r2SCAN gives a neutral Pt-site vacancy (8-fold site) in Y2HfPt3Si4 [P-4m2, no. 115] (30-site supercell) a mean outward relaxation of the nearest neighbours around the defect of 0.004 Å and a largest host-atom relaxation distance of 0.105 Å.

PBEsol gives Sr2SH2 [P-3m1] a C44 of 31.87 GPa, a Poisson's ratio νH in the Hill approximation of 0.238, a polycrystalline longitudinal sound velocity of 4.942 km/s, a speed of sound (shear waves, polycrystal) of 2.899 km/s and a Debye characteristic temperature from elastic data of 350.0 K.

optB88-vdW predicts that a neutral F-site vacancy in CrAlF6 [P-31c, no. 163] (48-atom cell, chemical potentials of the pure elements) (remark: doubtful: it includes the strain energy of another functional's geometry) has a ΔEf of 5.47 eV.

HISS predicts that a (010)-oriented surface of InGa3N3As [Cm, no. 8] (7.0 Å thick layer) has an E_vac − E_CBM of 3.94 eV.

r2SCAN predicts that MnPdCoNi5 [Amm2, no. 38] has an enthalpy of formation of -0.04 eV/atom.

r2SCAN predicts that neutral antisite Te on the Sc sublattice in Sc2SbTe [R-3m, no. 166] (28-atom cell, chemical potentials of the pure elements) has a ΔEf of 3.25 eV.

r2SCAN+SOC predicts that a (110)-oriented surface of Y2ScZn [P4mm, no. 99] (7.3 Å thick layer) (remark: doubtful: it includes the strain energy of another functional's geometry) has an E_surf of 1.09 J m⁻².

MACE-MPA-0+D3(BJ) (machine-learned potential) gives Mg2Zn3S2O3 [P1, no. 1] a speed of sound (shear waves, polycrystal) of 2.600 km/s and a Debye characteristic temperature from elastic data of 355.2 K.

PBEsol+D3 gives a (001)-oriented surface of KCuS [Pnma, no. 62] (6.2 Å thick layer) (remark: doubtful: it includes the strain energy of another functional's geometry) an E_surf of 0.36 J m⁻².

PBEsol+D3(BJ) gives a (100)-oriented surface of CaO2 [Pna21, no. 33] (14.0 Å thick layer) an E_vac − E_CBM of 1.00 eV.

MACE-MPA-0 (machine-learned potential) predicts that As substituting for S (site 1 of 3) in In2S3 [I41/amd] (1 in 24) has a substitution energy of 1.48 eV.

r2SCAN+rVV10 gives the (110) surface of CoPS [P21/c] (11.3 Å film) an E_vac − E_CBM of 4.92 eV.

HISS predicts that a (110)-oriented surface of ScRhCuAl [F-43m, no. 216] (10.9 Å thick layer) (remark: doubtful: it includes the strain energy of another functional's geometry) has an E_surf of 1.49 J m⁻².

MACE-MPA-0+D3(BJ) (machine-learned potential) gives a neutral As-site vacancy (next to 4 Al) in InAl5As6 [C2, no. 5] (48-atom cell, chemical potentials of the pure elements) a ΔEf of 3.42 eV.

r2SCAN+D3(BJ) gives Se-site I (site 5 of 6) in TaW3S2Se6 [Pm, no. 6] (1-in-12 replacement) a substitution energy of 1.55 eV.

r2SCAN+rVV10 gives Sn2GeZnO4 [Pm, no. 6] a hole effective mass mh* harmonically averaged over directions of 0.522 m_0, a Voigt–Reuss–Hill shear modulus of 17.32 GPa, a VRH-averaged elastic modulus E of 44.19 GPa, a maximum zone-centre phonon frequency ω_max of the modelled cell of 641.2 1/cm, a mixing enthalpy with respect to Pm Sn3ZnO4 and Pm Ge3ZnO4 of 7.712 meV atom⁻¹ and a Poisson's ratio νH in the Hill approximation of 0.276.

r2SCAN gives Ca4MgTe3S2 [Imm2, no. 44] a density of 3.779 g/cm³, a mean nearest-neighbour distance of 2.911 Å, a lattice constant a of 4.211 Å, a b lattice parameter of 6.178 Å, a cell length c of 21.34 Å and a mean S–neighbor distance (6 nearest neighbors) of 2.954 Å.

r2SCAN gives Mg3Zn4S7 [Cm, no. 8] a theoretical largest gap near EF of 3.164 eV and a theoretical occupied-unoccupied gap of 3.164 eV.

r2SCAN predicts that a neutral interstitial N atom in ordered W0.25Mo0.75 [P2/m, no. 10] (32-site supercell) has a density of states N(E) averaged over approximately EF ± 0.4 eV of 0.594 states/eV per atom.

r2SCAN gives neutral antisite Al on the P sublattice in Zr6Al2P [P31m, no. 157] (54-site supercell) a density of states N(E) averaged over approximately EF ± 0.4 eV of 0.961 states/eV per atom.

AM05 predicts that a (11-20)-oriented surface of BaCa2Mg2In2 [R-3m, no. 166] (10.2 Å thick layer) (remark: doubtful: it includes the strain energy of another functional's geometry) has an E_surf of 0.76 J m⁻².

r2SCAN+D3(BJ) predicts that neutral antisite Te on the S sublattice (site 1 of 2) in Mo3S3SeTe2 [Cm, no. 8] (36-site supercell) has a mean outward relaxation of the nearest neighbours around the defect of 0.057 Å and a largest host-atom relaxation distance of 0.092 Å.

r2SCAN gives Cr2AlC [R-3m, no. 166] a density of states N(E) averaged over approximately EF ± 0.4 eV of 0.649 states/eV per atom, a spin polarization around the Fermi energy of -24.82 % and a largest single-site spin moment (m_max) of 0.939 Bohr magnetons.

r2SCAN predicts that the (110) surface of Mg4La2AuAg [Amm2] (4.0 Å film) has a mean nearest-neighbour distance of 2.829 Å, a separation of the film's two opposite outermost atomic planes of 3.605 Å and a smallest interatomic separation of 2.691 Å.